DFT results

tetragonal Ag9 Bi1 In2 (No. 123) was studied in r2SCAN, where its Ag 4d PDOS at EF (states/eV/Ag atom) equals 0.044, its In 5s PDOS at EF (states/eV/In atom) equals 0.097, its In 5p PDOS at EF (states/eV/In atom) equals 0.54, its Bi 6s PDOS at EF (states/eV/Bi atom) equals 0.029 and its Bi 6p PDOS at EF (states/eV/Bi atom) equals 0.52.
Within r2SCAN, Y3PdCu3 (Imm2) is found to have a worst-axis ρ0λ of 18.4 ×10⁻¹⁶ Ω m².